Computed values

We ran HSE06 on r²SCAN geometries on an O atom (bonded to 1 In, 1 Ga and 2 Zn; to 1 In, 1 Ga and 1 Zn without the defect; 3.78 Å from the defect) at an O vacancy (charge +2; the missing O was bonded to 1 Ga and 2 Zn; nearest metals Zn at 1.9 Å, Ga at 2.1 Å, Zn at 2.6 Å, Zn at 2.8 Å and Zn at 3.3 Å) in amorphous InGaZnO<sub>4</sub> (remark: such values missed their lab check; a learned potential made the glass) and found that its oxygen-17 quadrupolar coupling C_Q is 3.99 MHz. We ran r²SCAN+rVV10 on one HCl molecule in SiO<sub>2</sub> (amorphous, low density) (deepest energy well in a single cell, centered 3.22 Å from the closest atom of the undisturbed matrix, with a closest contact of 1.97 Å between H and O) (remark: not checked against measurements; the glass is a bond-switching model) and found that its solution energy (relative to the free gas, negative if bound) is -0.45 eV and its vibrational zero-point contribution to the solution energy E<sub>sol</sub> is 0.05 eV. When a complex of an O vacancy and Sn on the Hf site (V<sub>O</sub>–Sn<sub>Hf</sub>) in monoclinic hafnium oxide in P2<sub>1</sub>/c, no. 14 (O site, CN = 3 (Hf), d<sub>avg</sub> = 2.08 Å, M = 0 μB (q = 0), 1 μB (q = -1)) is calculated with DFT-HSE06, the mass-weighted lattice relaxation ΔQ between the 0 and -1 charge states is 3.39 amu^½ Å and the maximum displacement of any atom between the q = 0 and q = -1 geometries is 0.35 Å.